DFT results

formula & space group & method & real part of the relative permittivity at 633 nm & dielectric loss factor ε″ at 633 nm wavelength \\
\hline
orthorhombic Ta$_5$WAs$_2$ & Immm, orthorhombic & r2SCAN meta-GGA & 2.1 & 26 \\